Calculated properties

With r2SCAN, we obtain for an O atom (bonded to 2 In and 1 Zn; 3.41 Å from the defect) at an O vacancy holding two H (charge +2; as one H on metal and a hydroxyl; the missing O was bonded to 2 In and 2 Zn; nearest metals Zn at 1.9 Å, Zn at 2.0 Å, In at 2.3 Å, In at 2.7 Å and Ga at 3.5 Å) in amorphous InGaZnO4 of low density (5.24 g/cm³) (remark: such values missed their lab check; a learned potential made the glass) an oxygen-17 quadrupolar coupling C_Q of 6.24 MHz and a quadrupole asymmetry parameter η of 0.32.
With r2SCAN, we obtain for an O atom (bonded to 4 In; 3.64 Å from the defect) at interstitial H (charge -1; as a hydroxyl; nearest metals In at 2.6 Å, In at 2.7 Å, In at 2.8 Å, In at 2.9 Å and In at 3.0 Å) in am-In2O3 (remark: such values missed their lab check; a learned potential made the glass; metals trap two of the electrons, and in HSE06 such forms are almost never as stable as charge +1; includes a lasting rearrangement of the glass) an oxygen-17 quadrupolar coupling C_Q of -2.25 MHz and a quadrupole asymmetry parameter η of 0.44.
Calculations on an O atom (bonded to 2 In and 1 Ga; 3.61 Å from the defect) at an O vacancy holding one H (charge -1; as H on metal; the missing O was bonded to 4 In; nearest metals In at 2.0 Å, In at 2.1 Å, In at 2.2 Å, In at 2.8 Å and Ga at 3.3 Å) in a-In-Ga-O (cation ratio In:Ga = 1:2) with r2SCAN (remark: such values missed their lab check; a learned potential made the glass; metals trap two of the electrons, and in HSE06 such forms are almost never as stable as charge +1) yield an oxygen-17 quadrupolar coupling C_Q of 5.88 MHz and a quadrupole asymmetry parameter η of 0.80.
Calculations on an O atom (bonded to 2 Ga and 2 Zn; 3.50 Å from the defect) at an O vacancy (charge 0; the missing O was bonded to 1 In, 1 Ga and 1 Zn; nearest metals Ga at 1.5 Å, Zn at 1.6 Å, In at 2.2 Å, Zn at 3.3 Å and Zn at 3.4 Å) in non-crystalline In–Ga–Zn oxide with [In]:[Ga]:[Zn] = 2:1:2 with HSE06 on r2SCAN geometries (remark: such values missed their lab check; a learned potential made the glass) yield an oxygen-17 quadrupolar coupling C_Q of -3.23 MHz.
With HSE06 on r2SCAN geometries, we obtain for an O atom (bonded to 2 Ga and 1 Zn; 3.41 Å from the defect) at an O vacancy (charge +2; the missing O was bonded to 2 Ga and 1 Zn; nearest metals Zn at 1.6 Å, Ga at 2.4 Å, Ga at 2.7 Å, Zn at 3.5 Å and Ga at 3.5 Å) in non-crystalline In–Ga–Zn oxide with [In]:[Ga]:[Zn] = 2:3:1 (remark: such values missed their lab check; a learned potential made the glass) an oxygen-17 quadrupolar coupling C_Q of 6.61 MHz.
With LAK on r2SCAN geometries, we obtain for an O atom (bonded to 3 In and 1 Ga; 2.81 Å from the defect) at an O vacancy (charge 0; the missing O was bonded to 3 In and 1 Ga; nearest metals In at 1.7 Å, Ga at 1.7 Å, In at 2.6 Å, In at 2.8 Å and In at 3.5 Å) in non-crystalline In–Ga–Zn oxide with [In]:[Ga]:[Zn] = 3:1:1 (remark: such values missed their lab check; a learned potential made the glass) an oxygen-17 quadrupolar coupling C_Q of -2.61 MHz.
With r2SCAN with semicore states, we obtain for an O atom (bonded to 2 In, 1 Ga and 1 Zn at 1.86 to 2.20 Å) in non-crystalline In–Ga–Zn oxide with [In]:[Ga]:[Zn] = 3:1:2 (defect-free, melt-quenched sample 2) (remark: such values missed their lab check; a learned potential made the glass) an oxygen-17 quadrupolar coupling C_Q of -2.32 MHz.
With LAK on r2SCAN geometries, we obtain for an O atom (of a hydroxyl; neighbours Ga at 1.98 Å (which has 5 O), Ga at 2.24 Å (5 O), In at 2.27 Å (6 O); H at 0.973 Å; 0.97 Å from the defect) at interstitial H (charge -1; as a hydroxyl; nearest metals Ga at 2.5 Å, In at 2.5 Å, Ga at 2.5 Å, Ga at 2.8 Å and In at 2.9 Å) in a-In-Ga-O (cation ratio In:Ga = 1:5) (remark: such values missed their lab check; a learned potential made the glass; metals trap two of the electrons, and in HSE06 such forms are almost never as stable as charge +1) an oxygen-17 quadrupolar coupling C_Q of -6.75 MHz and a quadrupole asymmetry parameter η of 0.18.
Calculations on an O atom (bonded to 1 In and 2 Ga; to 2 In and 2 Ga without the defect; 3.35 Å from the defect) at an O vacancy holding two H (charge +2; as one H on metal and a hydroxyl; the missing O was bonded to 2 In and 1 Ga; nearest metals Ga at 1.9 Å, In at 2.3 Å, In at 2.3 Å, Ga at 3.6 Å and In at 3.7 Å) in a-In-Ga-O (cation ratio In:Ga = 1:1) with LAK on r2SCAN geometries (remark: such values missed their lab check; a learned potential made the glass) yield an oxygen-17 quadrupolar coupling C_Q of 4.17 MHz.
With HSE06 on r2SCAN geometries, we obtain for an O atom (bonded to 2 In and 2 Zn; 3.62 Å from the defect) at an O vacancy holding two H (charge +2; as one H on metal and a hydroxyl; the missing O was bonded to 4 In; nearest metals In at 1.9 Å, In at 2.2 Å, In at 2.3 Å, In at 2.3 Å and Zn at 3.5 Å) in a-In-Zn-O (cation ratio In:Zn = 1:1) (remark: such values missed their lab check; a learned potential made the glass) an oxygen-17 quadrupolar coupling C_Q of -4.73 MHz.
Calculations on an O atom (bonded to 2 In and 1 Ga at 1.80 to 2.31 Å) in amorphous In-Ga-Zn oxide (In:Ga:Zn = 2:1:1) (defect-free, quenched sample 6) with r2SCAN (remark: such values missed their lab check; a learned potential made the glass) yield an oxygen-17 quadrupolar coupling C_Q of 4.86 MHz and a quadrupole asymmetry parameter η of 0.67.
With LAK on r2SCAN geometries, we obtain for an O atom (bonded to 4 In at 2.13 to 2.37 Å) in amorphous In-Ga-Zn oxide (In:Ga:Zn = 4:1:1) (defect-free, quenched sample 2) (remark: such values missed their lab check; a learned potential made the glass) an oxygen-17 quadrupolar coupling C_Q of -2.47 MHz.
With r2SCAN, we obtain for an O atom (bonded to 4 In; to 3 In without the defect; 3.77 Å from the defect) at interstitial H (charge -1; as a hydroxyl; nearest metals In at 2.5 Å, In at 2.6 Å, In at 2.6 Å, In at 2.7 Å and In at 3.0 Å) in a-In-Zn-O (cation ratio In:Zn = 5:1) (remark: such values missed their lab check; a learned potential made the glass; it may ionize in a larger cell; metals trap two of the electrons, and in HSE06 such forms are almost never as stable as charge +1; includes a lasting rearrangement of the glass) an oxygen-17 quadrupolar coupling C_Q of 1.25 MHz and a quadrupole asymmetry parameter η of 0.81.
With LAK on r2SCAN geometries, we obtain for an O atom (bonded to 3 In; 2.26 Å from the defect) at an O vacancy holding two H (charge +2; as one H on metal and a hydroxyl; the missing O was bonded to 4 In; nearest metals In at 2.1 Å, In at 2.2 Å, In at 2.3 Å, In at 2.3 Å and In at 3.4 Å) in non-crystalline In–Ga–Zn oxide with [In]:[Ga]:[Zn] = 10:1:1 (remark: such values missed their lab check; a learned potential made the glass) an oxygen-17 quadrupolar coupling C_Q of 2.48 MHz.
Calculations on an O atom (bonded to 3 Ga; 2.46 Å from the defect) at an O vacancy (charge +2; the missing O was bonded to 3 Ga; nearest metals Ga at 2.1 Å, Ga at 2.4 Å, Ga at 3.0 Å, Ga at 3.2 Å and Ga at 3.5 Å) in am-Ga2O3 with r2SCAN (remark: such values missed their lab check; a learned potential made the glass; the structure isn't a minimum in HSE06; includes a lasting rearrangement of the glass) yield an oxygen-17 quadrupolar coupling C_Q of 4.41 MHz and a quadrupole asymmetry parameter η of 0.84.
With LAK on r2SCAN geometries, we obtain for an O atom (bonded to 4 Zn; 3.75 Å from the defect) at an O vacancy (charge +2; the missing O was bonded to 2 Ga and 2 Zn; nearest metals Zn at 2.4 Å, Ga at 2.4 Å, Zn at 2.5 Å, Ga at 3.0 Å and Zn at 3.1 Å) in amorphous In-Ga-Zn oxide (In:Ga:Zn = 1:3:6) (remark: such values missed their lab check; a learned potential made the glass) an oxygen-17 quadrupolar coupling C_Q of 2.20 MHz.
With r2SCAN, we obtain for an O atom (bonded to 1 In and 2 Ga; 1.74 Å from the defect) at interstitial H (charge -1; as a hydroxyl; nearest metals Zn at 2.4 Å, In at 2.7 Å, In at 2.8 Å, Ga at 2.8 Å and Ga at 3.0 Å) in non-crystalline In–Ga–Zn oxide with [In]:[Ga]:[Zn] = 1:3:2 (remark: such values missed their lab check; a learned potential made the glass; it may ionize in a larger cell; metals trap two of the electrons, and in HSE06 such forms are almost never as stable as charge +1; the sign means little, as η is near 1) an oxygen-17 quadrupolar coupling C_Q of -3.58 MHz and a quadrupole asymmetry parameter η of 0.97.
Calculations on an O atom (bonded to 1 Ga and 3 Zn at 1.87 to 2.21 Å) in non-crystalline In–Ga–Zn oxide with [In]:[Ga]:[Zn] = 1:1:2 (defect-free, melt-quenched sample 3) with HSE06 on r2SCAN geometries (remark: such values missed their lab check; a learned potential made the glass) yield an oxygen-17 quadrupolar coupling C_Q of -4.75 MHz.
With r2SCAN, we obtain for an O atom (bonded to 2 In, 1 Ga and 1 Zn; 3.47 Å from the defect) at interstitial H (charge -1; as a hydroxyl; nearest metals In at 2.6 Å, In at 2.7 Å, In at 2.8 Å, In at 2.8 Å and Zn at 3.1 Å) in non-crystalline In–Ga–Zn oxide with [In]:[Ga]:[Zn] = 4:2:3 (remark: such values missed their lab check; a learned potential made the glass; it may ionize in a larger cell; metals trap two of the electrons, and in HSE06 such forms are almost never as stable as charge +1; includes a lasting rearrangement of the glass) an oxygen-17 quadrupolar coupling C_Q of -2.18 MHz and a quadrupole asymmetry parameter η of 0.67.
Calculations on an O atom (bonded to 2 In, 1 Ga and 1 Zn at 1.95 to 2.19 Å) in amorphous In-Ga-Zn oxide (In:Ga:Zn = 3:2:1) (defect-free, quenched sample 2) with r2SCAN (remark: such values missed their lab check; a learned potential made the glass) yield an oxygen-17 quadrupolar coupling C_Q of 1.81 MHz and a quadrupole asymmetry parameter η of 0.63.
Calculations on an O atom (bonded to 2 Ga and 1 Zn; 3.82 Å from the defect) at an O vacancy holding one H (charge +1; as H on metal; the missing O was bonded to 3 Ga; nearest metals Ga at 1.9 Å, Ga at 2.3 Å, Ga at 2.3 Å, Zn at 2.5 Å and Ga at 3.4 Å) in amorphous In-Ga-Zn oxide (In:Ga:Zn = 1:2:1) with HSE06 on r2SCAN geometries (remark: such values missed their lab check; a learned potential made the glass) yield an oxygen-17 quadrupolar coupling C_Q of 5.07 MHz.
Calculations on an O atom (bonded to 2 In and 2 Zn; 3.58 Å from the defect) at an O vacancy (charge 0; the missing O was bonded to 1 In and 3 Zn; nearest metals Zn at 1.7 Å, In at 1.9 Å, Zn at 1.9 Å, Zn at 2.2 Å and Zn at 3.0 Å) in a-In-Zn-O (cation ratio In:Zn = 1:3) with HSE06 on r2SCAN geometries (remark: such values missed their lab check; a learned potential made the glass; it may ionize in a larger cell; the sign means little, as η is near 1) yield an oxygen-17 quadrupolar coupling C_Q of 3.90 MHz.
With HSE06 on r2SCAN geometries, we obtain for an O atom (bonded to 1 In, 1 Ga and 1 Zn at 1.85 to 2.15 Å) in amorphous In-Ga-Zn oxide (In:Ga:Zn = 2:2:1) (defect-free, quenched sample 4) (remark: such values missed their lab check; a learned potential made the glass) an oxygen-17 quadrupolar coupling C_Q of 4.28 MHz.